DFT results

r2SCAN run on CuAu-I ordered InGaAs2 [P-4m2], Zn on Ga's site next to a vacancy of As, In and Ga in alternate (001) planes (the real alloy is mostly random), charge 0 (remark: such values missed their lab check; one k-point can split like atoms by about 0.3 eV) finished: initial-state As 3d binding-energy shift from the perfect crystal (mean over 2 atoms 2.9 Å from the defect's centre) = -0.17 eV, initial-state As 3d binding-energy shift from the perfect crystal (one atom 3.1 Å from the defect's centre) = -0.28 eV, initial-state As 3d binding-energy shift from the perfect crystal (mean over 2 atoms 4.2 Å from the defect's centre) = 0.13 eV, initial-state As 3d binding-energy shift from the perfect crystal (mean over 2 atoms 4.4 Å from the defect's centre) = 0.22 eV